When Y5Hf3N8 (yttrium hafnium nitride) (space group R-3m) is calculated with DFT-PBEsol, the density ρ is 8.72 g/cm^3, the formation energy ΔEcp relative to the most competing phases is 4 meV per atom and the N(EF) is 0.21 per eV per atom.

We ran r²SCAN+rVV10 on Hf2AsTe2 (space group R-3m) and found that its bulk modulus B0 is 43 GPa.